Q: What does PET-OMAD-S (machine-learned potential) give for triclinic Ca₄Pd₃PtIn₂ [No. 1]?
A: The K0 is 66 GPa.

Task: estimate the LDA+U result for a C dopant on an O site (next to 2 Cu and 1 Mo) in CuMoO₄-III [No. 2] (substitution level 1/16) (remark: not the ground state).
Answer: average DOS within approximately ±0.4 eV of the Fermi level 0.173 states/eV per atom, spin polarisation of the electronic states near the Fermi level -17.66 %, M_tot per cell 1.892 Bohr magnetons and highest spin moment of any atom 0.659 Bohr magnetons

Task: estimate the PBEsol result for an Au dopant on a Co site in cubic V₃Co [No. 223] (substitution level 1/8).
Answer: substitution energy 0.74 eV

Q: What does HSE06 give for a slab cut parallel to the (100) plane of RuRh₃ (t ≈ 8 Å, outermost Ru atoms replaced with Os)?
A: The average DOS within approximately ±0.2 eV of the Fermi level is 1.010 states/eV per atom.

Task: estimate the TPSS result for monoclinic Pt₂Co₃Ni₂Al₇ [No. 10].
Answer: magnetization M 0.20 Bohr magnetons per atom

Task: estimate the GAM result for the (100) surface of tetragonal CaCoMnGe₂ [No. 119] (film thickness 5.9 Å).
Answer: average DOS within approximately ±0.2 eV of the Fermi level 0.750 states/eV per atom and highest spin moment of any atom 3.505 Bohr magnetons

Q: What does LDA give for the (112̄0) surface of rhombohedral Pb₃Sn₂Se₅ [No. 166] (film thickness 4.3 Å)?
A: The E_vac − E_VBM is 4.86 eV.

Task: estimate the HSE06 result for Pt2Si3 [P63/mmc].
Answer: average DOS within approximately ±0.4 eV of the Fermi level 0.211 states/eV per atom

Q: What does r²SCAN+D3(BJ) give for Sb2AsSe2 [C2/m]?
A: The cell volume per atom is 26.4 Å3/atom.

Task: estimate the PBEsol result for neutral Ni on the Cu site (next to 4 Al and 8 Cu) in tetragonal NiCu₅Al₂ [No. 123] (32-atom supercell, elemental reference states).
Answer: energy of formation -0.30 eV

Task: estimate the PBEsol+D3(BJ) result for a Pb dopant on a P site in a sheet of LiAlP₂S₆ (substitution level 1/8).
Answer: E_vac − E_VBM 6.19 eV

Q: What does r2SCAN give for cubic NbMnFeAl [No. 216]?
A: The average DOS within approximately ±0.4 eV of the Fermi level is 0.546 states/eV per atom, the spin polarisation of the electronic states near the Fermi level is -17.98 % and the highest spin moment of any atom is 3.488 Bohr magnetons.

Q: What does SevenNet-0 (machine-learned potential) give for monoclinic Hf₃Ta₃Ir₁₀ [No. 10]?
A: The K0 is 270 GPa.

Q: What does LDA give for monoclinic WSnS₄ [No. 8] (remark: doubtful: it includes the strain energy of another functional's geometry)?
A: The ΔEf is -0.45 eV/atom.

Task: estimate the r2SCAN result for a Ba dopant on a Nb site in triclinic Cu₃Nb₂O₈ [No. 2] (substitution level 1/4) (remark: not the ground state; doubtful: two programs disagree under PBEsol).
Answer: M_tot per cell 3 Bohr magnetons

Task: estimate the r²SCAN+D3(BJ)-ATM result for a Sr dopant on a Ba site (site 1 of 2) in trigonal Ba₃Hf₂InO₉ [No. 164] (substitution level 1/6).
Answer: average DOS within approximately ±0.4 eV of the Fermi level 0.732 states/eV per atom

Task: estimate the r2SCAN result for an Ag dopant on a Mg site in hexagonal MgCu₃Ga₂ [No. 194] (substitution level 1/6).
Answer: average DOS within approximately ±0.4 eV of the Fermi level 0.260 states/eV per atom

Task: estimate the mBEEF result for a Te dopant on an As site in trigonal In₄PAsSb₂ [No. 156] (substitution level 1/4) (remark: doubtful: it includes the strain energy of another functional's geometry).
Answer: substitution energy 0.32 eV

Q: What does HSE06 give for a neutral F vacancy (site 3 of 3) in a sheet of Sn₂HfF₈ (33-atom simulation cell)?
A: The z_max − z_min of the atomic positions is 3.062 Å, the average nearest-neighbor outward relaxation at the defect site is -0.177 Å and the maximum atomic displacement in the host lattice is 0.262 Å.

Q: What does r2SCAN give for Sr2Cu4SnGe3 [P-4m2]?
A: The average DOS within approximately ±0.4 eV of the Fermi level is 0.399 states/eV per atom.

Q: What does HSE06 give for the (112̄0) surface of trigonal Ni₂Ga₂Al [No. 164] (film thickness 6.0 Å) (remark: doubtful: it includes the strain energy of another functional's geometry)?
A: The E_surf is 1.59 J/m2.

Q: What does optB88-vdW give for the (010) surface of orthorhombic Ca₄AgCuN₂ [No. 38] (film thickness 8.8 Å) (remark: doubtful: it includes the strain energy of another functional's geometry)?
A: The E_surf is 1.20 J/m2.

Task: estimate the r²SCAN+D3(BJ) result for a sheet of InSbSe [Cm] (2 layers) (remark: doubtful).
Answer: conduction band minimum below the vacuum level 3.64 eV

Q: What does PBEsol give for a neutral Ti vacancy in TiVWSi6 [P2] (36-atom cell)?
A: The average DOS within approximately ±0.4 eV of the Fermi level is 0.345 states/eV per atom.

Q: What does PET-OMat-S (machine-learned potential) give for the (100) surface of tetragonal MgAg₂Cu [No. 119] (film thickness 3.9 Å)?
A: The E_surf is 0.94 J/m2.

Q: What does EAM (force field) give for FeCo3Ni3 [P63/m]?
A: The cell volume per atom is 11.1 Å3/atom.

Task: estimate the HSE03 result for tetragonal InAl₅ [No. 123].
Answer: calculated E_gap 0.00 eV

Q: What does vdW-DF3-opt1 give for Hf2PSe2 [R-3m]?
A: The average DOS within approximately ±0.4 eV of the Fermi level is 0.295 states/eV per atom.

Task: estimate the vdW-DF result for triclinic HfZrSe₄I₄ [No. 1].
Answer: conduction-band effective mass 1.61 m0

Q: What does PBEsol give for a neutral Pd vacancy (site 2 of 3) in Pd3Al [P4/mbm] (32-atom cell) (remark: doubtful: a label or description may not fit the structure that was computed)?
A: The average nearest-neighbor outward relaxation at the defect site is -0.077 Å and the maximum atomic displacement in the host lattice is 0.446 Å.

Q: What does HSE06 give for neutral K on the Tl site in orthorhombic K₂TlCl₃ [No. 71] (30-atom simulation cell)?
A: The calculated widest band gap in the vicinity of the Fermi level is 5.163 eV and the calculated gap between the highest occupied and lowest unoccupied levels is 5.163 eV.

Task: estimate the r2SCAN result for Hf5TaFe4 [P4/mmm].
Answer: K0 172 GPa